DFT results

KLiHg<sub>2</sub>Br<sub>6</sub> (space group #148)
functional: r²SCAN+rVV10
electron effective mass: 0.53 m₀

RaSrGa<sub>4</sub>O<sub>8</sub> (space group #44)
functional: DFT (r2SCAN)
electron effective mass: 0.35 m₀

SrRhH<sub>5</sub> (space group #57)
functional: DFT (r2SCAN)
electron effective mass: 1.10 m₀

NaInHfF<sub>6</sub> (space group #163)
functional: DFT (r2SCAN)
electron effective mass: 0.76 m₀

Mn5Ti(PO4)6 (space group P1)
functional: r²SCAN+U
electron effective mass: 1.30 m₀

NaV<sub>2</sub>AsO<sub>8</sub> (space group #12)
functional: DFT (r2SCAN)
electron effective mass: 2.80 m₀

LiCa<sub>2</sub>HgF<sub>8</sub> (space group #2)
functional: DFT (r2SCAN)
electron effective mass: 10.00 m₀

Pb<sub>3</sub>Se<sub>2</sub>S (space group #71)
functional: r²SCAN+rVV10
electron effective mass: 0.17 m₀

Al<sub>2</sub>O<sub>3</sub> (space group #58)
functional: DFT (r2SCAN)
electron effective mass: 0.46 m₀

Fr<sub>2</sub>Cd<sub>2</sub>Te<sub>3</sub> (space group #12)
functional: r²SCAN+rVV10
electron effective mass: 0.38 m₀

C<sub>2</sub>H<sub>6</sub>S<sub>2</sub> (space group #14)
functional: r²SCAN+rVV10
electron effective mass: 2.30 m₀

Zn(IO<sub>3</sub>)<sub>2</sub>·2H<sub>2</sub>O (space group #2)
functional: r²SCAN+rVV10
electron effective mass: 1.00 m₀